Q: What does LAK on r2SCAN geometries give for an O atom (bonded to 2 Ga and 1 Zn; 2.44 Å from the defect) at an O vacancy with one H 2.5 Å away (charge -1; as H on metal; the missing O was bonded to 2 In and 2 Zn; the metals nearest to the vacant site are In at 1.7 Å, Zn at 1.8 Å, In at 2.1 Å, Zn at 2.3 Å and Ga at 3.4 Å) in low-density amorphous structure of InGaZnO₄ at 5.24 grams per cubic centimetre (remark: such values missed their lab check; a learned potential made the glass; it may ionize in a larger cell; metals trap two of the electrons, and in HSE06 such forms are almost never as stable as charge +1)?
A: The ¹⁷O C_Q is 5.73 MHz.